DFT results

* ThCr2Si2-type LaPd<sub>2</sub>As<sub>2</sub>: PBEsol heat of formation -0.93 eV per atom
* trigonal Pt-Hg-In compound PtHgIn (P3m1), P3m1 ordering, 67% unlike pairs: LDA (remark: doubtful: it includes the strain energy of another functional's geometry) heat of formation -0.24 eV per atom
* CdMnSeTe (Cm): r2SCAN heat of formation -0.69 eV per atom
* LiNbO3-type ZnSnO<sub>3</sub> (R3c): PBEsol heat of formation -1.63 eV per atom
* orthorhombic CuVPCl (Fmm2): MACE-MPA-0 (machine-learned potential) (remark: not the ground state; doubtful: it includes the strain energy of another functional's geometry) heat of formation -0.25 eV per atom
* Nb3TiO8 (C2/m): PBE heat of formation -2.68 eV per atom
* rhombohedral Bi<sub>2</sub>InSbSe<sub>6</sub> (R3m): r2SCAN+rVV10 (remark: doubtful: it includes the strain energy of another functional's geometry) heat of formation -0.44 eV per atom
* α-PbO2-type GeO<sub>2</sub>: SevenNet-0 (machine-learned potential) heat of formation -1.62 eV per atom; vs expt.: GeO2 (phase not stated): formation enthalpy = -536.8 kJ/mol (298 K)
* double perovskite Sr<sub>2</sub>NiTeO<sub>6</sub> (C2/m): PBE (remark: doubtful: it includes the strain energy of another functional's geometry) heat of formation -1.83 eV per atom
* tetragonal bismuth scandium oxide BiScO<sub>3</sub> (P4mm): PBEsol heat of formation -2.37 eV per atom
* cubic Co-Au-Zn compound Co<sub>8</sub>Au<sub>2</sub>Zn<sub>3</sub> (I-43m): PBE heat of formation 0.12 eV per atom
* rhombohedral GeSc<sub>2</sub>Se<sub>2</sub>Te<sub>2</sub> (R-3m): WC (remark: doubtful: it includes the strain energy of another functional's geometry) heat of formation -0.55 eV per atom